Simulation summary

DFT (LDA) gives HfTiCo3GeSi3 (space group Pm) (remark: doubtful: it includes the strain energy of another functional's geometry) an E<sub>mix</sub> (ref. Ti<sub>2</sub>Co<sub>3</sub>GeSi<sub>3</sub> and Hf<sub>2</sub>Co<sub>3</sub>GeSi<sub>3</sub>, both Amm2) of -0.642 meV/atom.